formula & case & method & remark & result \\
\hline
reaction Mo(CH2CHCH2)Cp(CO)* → Mo(CH2CHCH2)(CO)* + (Cp)* on Mo(110) & - & rev-vdW-DF2 & this method puts whole depositions too far uphill & reaction energy (each species adsorbed separately) -0.46 eV \\
clean Ru(0001) surface & reaction [C4H7O]* + HfI4 → I* + [C4H7O]HfI3* at a full inhibitor layer of butanal (bound by butanal → C4H7O* + ½ H2; 3.8 per nm²), 1.57 nm² cell & r2SCAN+rVV10 & not checked against measurements & reaction energy (from the separated reactants to the adsorbed products) -1.73 eV \\